DFT results

compound	case	theory	remark	log10 of the uptake rate on Mo(110) over that on H-terminated SiC (250 °C)
bare Mo(110) versus 4H-SiC(0001), with one H on each top Si atom	initial uptake of MoO2Cl2 after the inhibitor (dimethylamino)trimethylsilane (100 Pa; a full layer wherever it stays), precursor at 10 Pa	transition-state theory on optB88-vdW//r2SCAN+rVV10 (no better than guessing on published processes)	r2SCAN+rVV10 missed its lab check on sticking probabilities; first steps on ideal surfaces, not a film's selectivity; this approach missed its lab check on selectivity; uptake on Mo(110) may be too high	12.9